DFT results

## tetragonal Ti3Co5Al2 intermetallic (space group P4/mmm, #123), (110) surface plane, t_film = 4.1 Å
r2SCAN results
remark: doubtful
DOS near EF (about ±0.2 eV): 0.832 states/eV per atom
spin polarization near the Fermi level: -21.66 %
maximum site-projected spin moment: 1.221 Bohr magnetons

## tetragonal BaRuP (barium ruthenium phosphide) (space group P4/nmm, #129), (101) surface plane, t_film = 3.7 Å
r2SCAN+SOC results
DOS near EF (about ±0.2 eV): 1.031 states/eV per atom

## orthorhombic Ti5Te (titanium telluride) (space group Cmmm, #65)
r2SCAN results
DOS near EF (about ±0.2 eV): 1.155 states/eV per atom

## cubic FeRh2In intermetallic (space group Fm-3m, #225)
PBEsol results
DOS near EF (about ±0.2 eV): 1.094 states/eV per atom
average electron speed at the Fermi level: 1.795 10⁵ m/s
spin polarization near the Fermi level: -83.15 %
maximum site-projected spin moment: 3.272 Bohr magnetons

## tetragonal C2HfN2Ti3 (space group P4mm, #99), (110) surface plane, t_film = 8.7 Å
r2SCAN+SOC results
DOS near EF (about ±0.2 eV): 0.219 states/eV per atom

## tetragonal SrMg2InSn intermetallic (space group I4mm, #107)
r2SCAN results
DOS near EF (about ±0.2 eV): 0.233 states/eV per atom

## Ni8InSn2 (space group Immm), (001) surface, 5.5 Å film
r2SCAN results
DOS near EF (about ±0.2 eV): 0.964 states/eV per atom

## rhombohedral BaSrPtZn intermetallic (space group R3m, #160), (11-20) surface plane, t_film = 6.7 Å
r2SCAN+SOC results
DOS near EF (about ±0.2 eV): 0.629 states/eV per atom

## delta-Cr
r2SCAN results
DOS near EF (about ±0.2 eV): 0.509 states/eV per atom

## RuPtP, (110) film, about 8 Å thick, with Au for the outermost Pt
PBEsol results
DOS near EF (about ±0.2 eV): 0.574 states/eV per atom

## tetragonal LaIrRhSb2 (lanthanum iridium rhodium antimonide) (space group P4/nmm, #129)
r2SCAN+SOC results
DOS near EF (about ±0.2 eV): 0.720 states/eV per atom

## monoclinic MoNiB2 (molybdenum nickel boride) (space group P21/m, #11), (010) surface plane, t_film = 12.1 Å
r2SCAN results
DOS near EF (about ±0.2 eV): 0.355 states/eV per atom

## monoclinic PPd8Si2 (space group C2/m, #12), (110) surface plane, t_film = 11.6 Å
r2SCAN results
DOS near EF (about ±0.2 eV): 0.363 states/eV per atom

## Ti8ZnSb2 (space group C2/m), (001) surface, 19.1 Å film
HSE06 results
DOS near EF (about ±0.2 eV): 0.699 states/eV per atom

## rhombohedral MgHf2C (magnesium hafnium carbide) (space group R-3m, #166), (11-20) surface plane, t_film = 6.5 Å
HSE06 results
DOS near EF (about ±0.2 eV): 0.652 states/eV per atom

## tetragonal RhIn2 intermetallic (space group I4/mcm, #140), (101) surface plane, t_film = 6.4 Å
HSE06 results
remark: doubtful: the cells may differ in a second way, such as a distortion that only some of them made, so their differences needn't come from the stated change
DOS near EF (about ±0.2 eV): 0.447 states/eV per atom

## tetragonal Mn8Si (manganese silicide) (space group I4/mmm, #139)
LDA results
DOS near EF (about ±0.2 eV): 1.260 states/eV per atom

## tetragonal TaPt intermetallic (space group P4/mmm, #123), (110) surface plane, t_film = 9.9 Å
r2SCAN+SOC results
DOS near EF (about ±0.2 eV): 0.686 states/eV per atom

## cubic TiTaW2 intermetallic (space group F-43m, #216), (110) surface plane, t_film = 4.5 Å
r2SCAN results
DOS near EF (about ±0.2 eV): 1.325 states/eV per atom

## orthorhombic V3Ru5 intermetallic (space group Pbam, #55), (100) surface plane, t_film = 13.0 Å
PBEsol results
DOS near EF (about ±0.2 eV): 0.708 states/eV per atom

## Ag3Sn (space group Imm2), (100) surface, 7.8 Å film
HSE06 results
DOS near EF (about ±0.2 eV): 0.267 states/eV per atom

## Sc4FeZn3 (space group P4/mmm), (110) surface, 6.8 Å film
PBEsol results
DOS near EF (about ±0.2 eV): 1.120 states/eV per atom
spin polarization near the Fermi level: -20.03 %
maximum site-projected spin moment: 1.245 Bohr magnetons

## ZrNbSn (space group I4/mmm), (001) surface, 15.4 Å film
PBEsol results
DOS near EF (about ±0.2 eV): 0.725 states/eV per atom

## tetragonal LaIn6 intermetallic (space group P4/nbm, #125), (100) surface plane, t_film = 9.8 Å
r2SCAN results
remark: doubtful
DOS near EF (about ±0.2 eV): 0.496 states/eV per atom

## MgIrRhAl (space group F-43m), (110) surface, 10.7 Å film
LDA results
remark: doubtful
DOS near EF (about ±0.2 eV): 0.466 states/eV per atom

## hexagonal LaCo2 intermetallic (space group P6/mmm, #191)
r2SCAN results
DOS near EF (about ±0.2 eV): 0.619 states/eV per atom
average electron speed at the Fermi level: 4.053 10⁵ m/s
spin polarization near the Fermi level: -5.95 %
maximum site-projected spin moment: 1.605 Bohr magnetons

## LuAu3 intermetallic, (100)-oriented slab, ca. 7 Å thick
r2SCAN results
remark: doubtful
DOS near EF (about ±0.2 eV): 0.350 states/eV per atom

## hexagonal Ta2CoAl3 intermetallic (space group P63/mmc, #194), (10-10) surface plane, t_film = 8.8 Å
PBEsol results
DOS near EF (about ±0.2 eV): 0.568 states/eV per atom

## monoclinic V2CuGa intermetallic (space group P21/m, #11), (010) surface plane, t_film = 9.4 Å
r2SCAN+rVV10 results
DOS near EF (about ±0.2 eV): 0.670 states/eV per atom

## tetragonal Rh8Pd intermetallic (space group I4/mmm, #139)
r2SCAN+rVV10 results
DOS near EF (about ±0.2 eV): 1.413 states/eV per atom

## tetragonal Zr2Ta3C5 (zirconium tantalum carbide) (space group I4/mmm, #139), (001) surface plane, t_film = 11.3 Å
PBEsol results
DOS near EF (about ±0.2 eV): 0.324 states/eV per atom

## tetragonal RhNi3 intermetallic (space group I4/mmm, #139)
optB86b-vdW results
DOS near EF (about ±0.2 eV): 1.494 states/eV per atom
average electron speed at the Fermi level: 2.301 10⁵ m/s
spin polarization near the Fermi level: -30.45 %
maximum site-projected spin moment: 0.672 Bohr magnetons